{"formula": "gas-phase abstraction Nb((CH3)3CN)(N(CH3)2)3 + CH3 → Nb((CH3)3CN)(CH3NCH2)(N(CH3)2)2 + CH4", "xc": "ωB97X-D3(BJ)", "first product's Hirshfeld charge on niobium [e]": 0.78, "C-H bond length in the second product (bond formed by the reaction) [angstrom]": 1.10, "second-product Mayer bond order for the newly created C–H bond": 1.00, "C Hirshfeld charge (product 2) [e]": -0.17}